Calculations on c-zirconium(IV) oxide (at 5 GPa) with GGA-PBEsol yield an effective mass of electrons of 0.74 m_0.

With AM05, we obtain for CHf3N4V2 (space group R3m, No. 160) a net magnetization of 0.0 μB per atom.